Simulation summary

1. C13H9ClN2O2S (P-1): r2SCAN+rVV10 number of electrons in occupied 2p states per C atom 2.8, centre of gravity of the occupied C 2p states with respect to the top of the valence band -4.93 eV, number of electrons in occupied 1s states per H atom 0.7, centre of gravity of the occupied H 1s states with respect to the top of the valence band -6.01 eV, number of electrons in occupied 2p states per O atom 4.8, centre of gravity of the occupied O 2p states with respect to the top of the valence band -3.85 eV
2. CrRaS3 (P63/mmc): r2SCAN number of electrons in occupied 3d states per Cr atom 4.8, centroid of the occupied Cr 3d PDOS (EF = 0) -2.40 eV, number of electrons in occupied 3p states per S atom 4.8, centroid of the occupied S 3p PDOS (EF = 0) -2.30 eV
3. NdFe2Ge2 (I4/mmm): r2SCAN number of electrons in occupied 4p states per Ge atom 3.1, centroid of the occupied Ge 4p PDOS (EF = 0) -3.10 eV
4. YSF (C2/m): r2SCAN number of electrons in occupied 4d states per Y atom 1.4, centre of gravity of the occupied Y 4d states with respect to the top of the valence band -3.49 eV, number of electrons in occupied 3p states per S atom 4.8, centre of gravity of the occupied S 3p states with respect to the top of the valence band -1.32 eV, number of electrons in occupied 2p states per F atom 5.6, centre of gravity of the occupied F 2p states with respect to the top of the valence band -5.27 eV